First-principles data

Formula & Symmetry & Case & Theory & Remark & Result \\
\hline
WTlO4 & Cmmm & - & PBEsol & - & volume 13.7 Å³ per atom \\
Zr$_3$FeCo$_2$Ga$_3$ & #189 & - & MN15-L & - & density of states within about 0.4 eV of the Fermi level 0.817 states/eV per atom; spin polarisation near the Fermi level -42.90 %; largest spin moment on one atom 2.468 μB \\
GaSe$_2$ & #2 & - & rVV10 & doubtful: it relaxed to a cell whose proportions differ from the given one's by over 8% & calculated band gap 0.18 eV \\
SrHN(110) surface & #107 & film thickness 13.2 Å & HISS & - & calculated band gap 2.30 eV \\
CoCu$_8$(001) surface & #139 & film thickness 7.1 Å & MEAM (force field) & - & surface energy 1.41 J/m² \\
cubic rubidium trichloromanganate & - & Va$_\text{Mn}^{×}$ defect, 40-atom supercell, referenced to the pure elements & PBEsol & - & defect formation energy 1.50 eV \\
CrAsTe & Pca21 & (100) surface, 9.4 Å film & PET-OMat-S (machine-learned potential) & - & surface energy 0.58 J/m² \\
Hf$_3$Ir$_2$CuAl$_3$(10$\bar{1}$0) surface & #189 & film thickness 12.4 Å & PBEsol & - & surface energy 2.37 J/m² \\
CdSn$_4$Te$_5$ & #87 & - & r2SCAN & - & lattice constant a 9.968 Å; lattice constant c 6.323 Å; density 6.476 g/cm³; mean distance to the nearest neighbour 3.107 Å; mean distance from Cd to its 6 nearest neighbours 3.104 Å \\
Mg$_{15}$Si & #187 & N$_\text{i}^{×}$ defect, 48-site supercell & LDA & - & density of states within about 0.4 eV of the Fermi level 0.393 states/eV per atom \\
RhCo4 & R-3m & (10-11) surface, 8.8 Å film & PBEsol & - & mean distance to the nearest neighbour 2.392 Å; distance between the film's outermost nuclei 7.878 Å; shortest distance between two atoms 2.332 Å \\
gamma-dinickel orthosilicate & - & C$_\text{O}$ defect, 3.12% C substitution & PBEsol+DMFT & - & largest lasting moment of a d shell in the paramagnet 1.877 μB; largest instantaneous moment of a d shell 1.909 μB \\
ScPt$_2$Si$_2$ & #129 & Sb$_\text{Si}$ defect (4-fold site), 1/16 substitution & vdW-DF2 & doubtful: it includes the strain energy of another functional's geometry & substitution energy 1.71 eV \\
Hf$_3$Ta$_4$C$_7$ & #2 & Zr$_\text{Hf}$ defect (site 2 of 2), 1/6 substitution & HSEsol & - & density of states within about 0.4 eV of the Fermi level 0.225 states/eV per atom \\
FrPbBi & #44 & - & r2SCAN & - & energy of formation -0.39 eV per atom \\
Ti5Te4 & I4/m & (101) surface, 3.4 Å film & r2SCAN & - & electron affinity 4.27 eV \\